We ran MS1 on the (101) surface of Ag2Cu3 (P4/mmm) (8.3 Å film) (remark: doubtful) and found that its density of states within about 0.2 eV of the Fermi level is 0.333 states/eV per atom. We ran SCAN+rVV10 on the (010) surface plane of ytterbium platinum germanide YbPtGe (Pnma) (d_slab = 6.5 Å) and found that its density of states within about 0.2 eV of the Fermi level is 0.769 states/eV per atom. We ran HSE on the (11-20) surface plane of Y₃Sc₂ intermetallic (R-3m) (d_slab = 3.4 Å) and found that its density of states within about 0.2 eV of the Fermi level is 1.704 states/eV per atom. When a thin (100)-oriented layer of hafnium tantalum silicide HfTaSi (~11 Å thick, indexed on the ordered crystal's axes) is calculated with GGA-PBEsol, the density of states within about 0.2 eV of the Fermi level is 0.720 states/eV per atom. When a thin (100)-oriented layer of RhPt₅ intermetallic (around 10 angstroms thick, outermost platinum swapped out for iridium) is calculated with HSE, the density of states within about 0.2 eV of the Fermi level is 0.954 states/eV per atom. When the (110) surface of CaNi2In2 (C2/m) (11.1 Å film) is calculated with rev-vdW-DF2, the density of states within about 0.2 eV of the Fermi level is 0.680 states/eV per atom. When the (101) surface of bct Sn (I4/mmm) (12.8 Å film) is calculated with MVS, the density of states within about 0.2 eV of the Fermi level is 0.532 states/eV per atom. When the (110) surface of Hf3SiN (Cmcm) (12.9 Å film) is calculated with r2SCAN+SOC, the density of states within about 0.2 eV of the Fermi level is 0.561 states/eV per atom. We ran GGA-PBEsol on the (0001) surface of TaSn2 (P6222) (4.9 Å film) and found that its density of states within about 0.2 eV of the Fermi level is 0.853 states/eV per atom. We ran r²SCAN on a (100) film of FePt2Ni (about 9 Å thick) and found that its density of states within about 0.2 eV of the Fermi level is 0.804 states/eV per atom, its spin polarisation near the Fermi level is -54.16 % and its largest spin moment on one atom is 3.461 μB. When a free-standing 2D crystal of tin selenide SnSe₂ (R-3m) (N = 5 layers) is calculated with rVV10, the density of states within about 0.2 eV of the Fermi level is 0.256 states/eV per atom. We ran GGA-PBEsol on Sc2Hf2Zr (R-3m) and found that its density of states within about 0.2 eV of the Fermi level is 1.481 states/eV per atom. We ran HSE on the (10-11) surface plane of Ir₃Zn₂ intermetallic (R-3m) (d_slab = 9.4 Å) and found that its density of states within about 0.2 eV of the Fermi level is 0.439 states/eV per atom. When the (110) surface plane of Mg₄La₂PtAg intermetallic (Amm2) (d_slab = 5.8 Å) is calculated with SCAN+rVV10, the density of states within about 0.2 eV of the Fermi level is 0.762 states/eV per atom. We ran HSE on the (10-10) surface plane of cobalt nickel arsenide CoNiAs (P-62m) (d_slab = 10.4 Å) and found that its density of states within about 0.2 eV of the Fermi level is 0.396 states/eV per atom. When a thin (001)-oriented layer of Au₂SnBi intermetallic (thickness ≈ 8 Å, indexed as {10-10} in the underlying hexagonal cell) is calculated with r²SCAN, the density of states within about 0.2 eV of the Fermi level is 0.363 states/eV per atom.